First-principles data

At the HSE06 + SOC level, holes in SrSnSi3O9 (P-6c2) shows a Seebeck coefficient α for a doping density of 1e+18/cm³ at 600 K of 761 μV K⁻¹, a Seebeck coefficient α for a doping density of 1e+19/cm³ at 600 K of 562 μV K⁻¹, a Seebeck coefficient α for a doping density of 1e+20/cm³ at 600 K of 364 μV K⁻¹ and a Seebeck coefficient α for a doping density of 1e+21/cm³ at 600 K of 165 μV K⁻¹. At the r²SCAN + SOC level, negative charge carriers (e⁻) in costibite cobalt antimony sulfide (Pmn21, No. 31) (remark: The undoped crystal's own electrons and holes change the coefficient by 10 μV/K or more up to 10²⁰ per cm³ at 300 K, up to 10²⁰ at 600 K and up to 10²¹ at 900 K, and the second set's often at heavier doping and lower temperature too. Those values, of which some even have their sign reversed, hang on the overlap, and on giving electrons and holes the same relaxation time. r2SCAN can close a real gap. HSE06 gives these bands a gap of 0.58 eV) shows a Seebeck coefficient α for a doping density of 1e+18/cm³ at 600 K of 8 μV K⁻¹, a Seebeck coefficient α for a doping density of 1e+19/cm³ at 600 K of 2 μV K⁻¹, a Seebeck coefficient α for a doping density of 1e+20/cm³ at 600 K of -57 μV K⁻¹ and a Seebeck coefficient α for a doping density of 1e+21/cm³ at 600 K of -112 μV K⁻¹. According to HSE06 + SOC, negative charge carriers (e⁻) in Ca3Ti2O7 (I4/mmm, No. 139) has a Seebeck coefficient α for a doping density of 1e+18/cm³ at 600 K of -595 μV K⁻¹, a Seebeck coefficient α for a doping density of 1e+19/cm³ at 600 K of -397 μV K⁻¹, a Seebeck coefficient α for a doping density of 1e+20/cm³ at 600 K of -206 μV K⁻¹ and a Seebeck coefficient α for a doping density of 1e+21/cm³ at 600 K of -51 μV K⁻¹. At the HSE06 + SOC level, mobile holes (h⁺) in MgSnTeO6 (P321, No. 150) (remark: The holes are so heavy that they may hop rather than move in bands, which the calculation assumes) shows a Seebeck coefficient α for a doping density of 1e+18/cm³ at 600 K of 857 μV K⁻¹, a Seebeck coefficient α for a doping density of 1e+19/cm³ at 600 K of 659 μV K⁻¹, a Seebeck coefficient α for a doping density of 1e+20/cm³ at 600 K of 460 μV K⁻¹ and a Seebeck coefficient α for a doping density of 1e+21/cm³ at 600 K of 261 μV K⁻¹. At the HSE06 + SOC level, negative charge carriers (e⁻) in Ba2HfTiO6 (P4mm, No. 99) shows a Seebeck coefficient α for a doping density of 1e+18/cm³ at 600 K of -590 μV K⁻¹, a Seebeck coefficient α for a doping density of 1e+19/cm³ at 600 K of -392 μV K⁻¹, a Seebeck coefficient α for a doping density of 1e+20/cm³ at 600 K of -206 μV K⁻¹ and a Seebeck coefficient α for a doping density of 1e+21/cm³ at 600 K of -85 μV K⁻¹. At the HSE06 + SOC level, negative charge carriers (e⁻) in lithium nitridovanadate (P42/nmc, No. 137) shows a Seebeck coefficient α for a doping density of 1e+18/cm³ at 600 K of -661 μV K⁻¹, a Seebeck coefficient α for a doping density of 1e+19/cm³ at 600 K of -463 μV K⁻¹, a Seebeck coefficient α for a doping density of 1e+20/cm³ at 600 K of -266 μV K⁻¹ and a Seebeck coefficient α for a doping density of 1e+21/cm³ at 600 K of -94 μV K⁻¹. According to HSE06 + SOC, negative charge carriers (e⁻) in Ge2Sb2Se5 (P-3m1, No. 164) has a Seebeck coefficient α for a doping density of 1e+18/cm³ at 600 K of -361 μV K⁻¹, a Seebeck coefficient α for a doping density of 1e+19/cm³ at 600 K of -233 μV K⁻¹ and a Seebeck coefficient α for a doping density of 1e+20/cm³ at 600 K of -127 μV K⁻¹. At the HSE06 + SOC level, electrons in Cu2ZnSnSe2S2 (Fmm2) shows a Seebeck coefficient α for a doping density of 1e+18/cm³ at 600 K of -337 μV K⁻¹, a Seebeck coefficient α for a doping density of 1e+19/cm³ at 600 K of -161 μV K⁻¹ and a Seebeck coefficient α for a doping density of 1e+20/cm³ at 600 K of -87 μV K⁻¹. According to r²SCAN + SOC, holes in Sr2ScAlO5 (Ima2) has a Seebeck coefficient α for a doping density of 1e+18/cm³ at 600 K of 662 μV K⁻¹, a Seebeck coefficient α for a doping density of 1e+19/cm³ at 600 K of 465 μV K⁻¹, a Seebeck coefficient α for a doping density of 1e+20/cm³ at 600 K of 271 μV K⁻¹ and a Seebeck coefficient α for a doping density of 1e+21/cm³ at 600 K of 112 μV K⁻¹. According to r²SCAN + SOC, electrons in LiSrSbS3 (P21/c) has a Seebeck coefficient α for a doping density of 1e+18/cm³ at 600 K of -511 μV K⁻¹, a Seebeck coefficient α for a doping density of 1e+19/cm³ at 600 K of -316 μV K⁻¹, a Seebeck coefficient α for a doping density of 1e+20/cm³ at 600 K of -142 μV K⁻¹ and a Seebeck coefficient α for a doping density of 1e+21/cm³ at 600 K of -45 μV K⁻¹. According to r²SCAN + SOC, holes in Ag2In2Te3S (C2) (remark: The undoped crystal's own electrons and holes change the coefficient by 10 μV/K or more up to 10¹⁸ per cm³ at 600 K and up to 10¹⁹ at 900 K, and the second set's often at heavier doping and lower temperature too. Those values, of which some even have their sign reversed, hang on the gap, and on giving electrons and holes the same relaxation time. r2SCAN usually makes a gap too narrow. HSE06 gives these bands a gap of 0.94 eV) has a Seebeck coefficient α for a doping density of 1e+18/cm³ at 600 K of 536 μV K⁻¹, a Seebeck coefficient α for a doping density of 1e+19/cm³ at 600 K of 372 μV K⁻¹, a Seebeck coefficient α for a doping density of 1e+20/cm³ at 600 K of 200 μV K⁻¹ and a Seebeck coefficient α for a doping density of 1e+21/cm³ at 600 K of 81 μV K⁻¹. At the HSE06 + SOC level, mobile holes (h⁺) in Cd3O2S (Cc, No. 9) shows a Seebeck coefficient α for a doping density of 1e+18/cm³ at 600 K of 677 μV K⁻¹, a Seebeck coefficient α for a doping density of 1e+19/cm³ at 600 K of 479 μV K⁻¹, a Seebeck coefficient α for a doping density of 1e+20/cm³ at 600 K of 289 μV K⁻¹ and a Seebeck coefficient α for a doping density of 1e+21/cm³ at 600 K of 139 μV K⁻¹. At the HSE06 + SOC level, mobile holes (h⁺) in In3AsTe3 (Cm, No. 8) shows a Seebeck coefficient α for a doping density of 1e+18/cm³ at 600 K of 312 μV K⁻¹, a Seebeck coefficient α for a doping density of 1e+19/cm³ at 600 K of 359 μV K⁻¹, a Seebeck coefficient α for a doping density of 1e+20/cm³ at 600 K of 186 μV K⁻¹ and a Seebeck coefficient α for a doping density of 1e+21/cm³ at 600 K of 45 μV K⁻¹. According to HSE06 + SOC, mobile holes (h⁺) in BaP3 (P21/c, No. 14) has a Seebeck coefficient α for a doping density of 1e+18/cm³ at 600 K of 724 μV K⁻¹, a Seebeck coefficient α for a doping density of 1e+19/cm³ at 600 K of 525 μV K⁻¹, a Seebeck coefficient α for a doping density of 1e+20/cm³ at 600 K of 329 μV K⁻¹ and a Seebeck coefficient α for a doping density of 1e+21/cm³ at 600 K of 139 μV K⁻¹. At the r²SCAN + SOC level, mobile holes (h⁺) in Be4TeO7 (F-43m, No. 216) shows a Seebeck coefficient α for a doping density of 1e+18/cm³ at 600 K of 816 μV K⁻¹, a Seebeck coefficient α for a doping density of 1e+19/cm³ at 600 K of 618 μV K⁻¹, a Seebeck coefficient α for a doping density of 1e+20/cm³ at 600 K of 420 μV K⁻¹ and a Seebeck coefficient α for a doping density of 1e+21/cm³ at 600 K of 225 μV K⁻¹. According to HSE06 + SOC, negative charge carriers (e⁻) in Ba3Y(BO3)3 (R-3, No. 148) has a Seebeck coefficient α for a doping density of 1e+18/cm³ at 600 K of -668 μV K⁻¹, a Seebeck coefficient α for a doping density of 1e+19/cm³ at 600 K of -471 μV K⁻¹, a Seebeck coefficient α for a doping density of 1e+20/cm³ at 600 K of -284 μV K⁻¹ and a Seebeck coefficient α for a doping density of 1e+21/cm³ at 600 K of -119 μV K⁻¹. According to r²SCAN + SOC, electrons in La2O2(CO3) (C2/c) has a Seebeck coefficient α for a doping density of 1e+18/cm³ at 600 K of -691 μV K⁻¹, a Seebeck coefficient α for a doping density of 1e+19/cm³ at 600 K of -493 μV K⁻¹, a Seebeck coefficient α for a doping density of 1e+20/cm³ at 600 K of -297 μV K⁻¹ and a Seebeck coefficient α for a doping density of 1e+21/cm³ at 600 K of -114 μV K⁻¹. According to r²SCAN + SOC, mobile holes (h⁺) in Ba2ZnO3 (C2/c, No. 15) (remark: The holes are so heavy that they may hop rather than move in bands, which the calculation assumes) has a Seebeck coefficient α for a doping density of 1e+18/cm³ at 600 K of 840 μV K⁻¹, a Seebeck coefficient α for a doping density of 1e+19/cm³ at 600 K of 641 μV K⁻¹, a Seebeck coefficient α for a doping density of 1e+20/cm³ at 600 K of 443 μV K⁻¹ and a Seebeck coefficient α for a doping density of 1e+21/cm³ at 600 K of 246 μV K⁻¹. According to HSE06 + SOC, negative charge carriers (e⁻) in K2SnAs2S6 (P-3, No. 147) has a Seebeck coefficient α for a doping density of 1e+18/cm³ at 600 K of -496 μV K⁻¹, a Seebeck coefficient α for a doping density of 1e+19/cm³ at 600 K of -301 μV K⁻¹ and a Seebeck coefficient α for a doping density of 1e+20/cm³ at 600 K of -130 μV K⁻¹. At the r²SCAN + SOC level, negative charge carriers (e⁻) in tantalum borate (I41/amd, No. 141) shows a Seebeck coefficient α for a doping density of 1e+18/cm³ at 600 K of -845 μV K⁻¹, a Seebeck coefficient α for a doping density of 1e+19/cm³ at 600 K of -647 μV K⁻¹, a Seebeck coefficient α for a doping density of 1e+20/cm³ at 600 K of -448 μV K⁻¹ and a Seebeck coefficient α for a doping density of 1e+21/cm³ at 600 K of -249 μV K⁻¹. According to HSE06 + SOC, holes in SrYAgSe2S (Cmcm) has a Seebeck coefficient α for a doping density of 1e+18/cm³ at 600 K of 596 μV K⁻¹, a Seebeck coefficient α for a doping density of 1e+19/cm³ at 600 K of 400 μV K⁻¹, a Seebeck coefficient α for a doping density of 1e+20/cm³ at 600 K of 216 μV K⁻¹ and a Seebeck coefficient α for a doping density of 1e+21/cm³ at 600 K of 88 μV K⁻¹. At the HSE06 + SOC level, mobile holes (h⁺) in Ca2BiO2(AsO4) (Cmc21, No. 36) (remark: The holes are so heavy that they may hop rather than move in bands, which the calculation assumes) shows a Seebeck coefficient α for a doping density of 1e+18/cm³ at 600 K of 788 μV K⁻¹, a Seebeck coefficient α for a doping density of 1e+19/cm³ at 600 K of 590 μV K⁻¹, a Seebeck coefficient α for a doping density of 1e+20/cm³ at 600 K of 391 μV K⁻¹ and a Seebeck coefficient α for a doping density of 1e+21/cm³ at 600 K of 190 μV K⁻¹. At the r²SCAN + SOC level, negative charge carriers (e⁻) in aluminium vanadate (C2/m, No. 12) shows a Seebeck coefficient α for a doping density of 1e+18/cm³ at 600 K of -875 μV K⁻¹, a Seebeck coefficient α for a doping density of 1e+19/cm³ at 600 K of -677 μV K⁻¹, a Seebeck coefficient α for a doping density of 1e+20/cm³ at 600 K of -478 μV K⁻¹ and a Seebeck coefficient α for a doping density of 1e+21/cm³ at 600 K of -280 μV K⁻¹. According to HSE06 + SOC, negative charge carriers (e⁻) in sodium borohydride (P42/nmc, No. 137) has a Seebeck coefficient α for a doping density of 1e+18/cm³ at 600 K of -620 μV K⁻¹, a Seebeck coefficient α for a doping density of 1e+19/cm³ at 600 K of -423 μV K⁻¹, a Seebeck coefficient α for a doping density of 1e+20/cm³ at 600 K of -242 μV K⁻¹ and a Seebeck coefficient α for a doping density of 1e+21/cm³ at 600 K of -108 μV K⁻¹.